{"compound": "[Pt(C2H4NO2)(OH)3(H2O)] in water", "system": "octahedral, singlet, ligand bound by 1 amine N and 1 carboxyl O; ligand, in any protonation state: glycinate", "method": "B3LYP-D4/C-PCM with no outer waters", "distance from the Pt center to the coordinated carboxyl oxygen [Å]": 2.048, "Pt–N(amine) bond length [Å]": 2.075, "d_min(Pt–OH) [Å]": 1.963, "longest Pt–OH bond length [Å]": 1.995, "length of the Pt–O(aqua) bond [Å]": 2.109}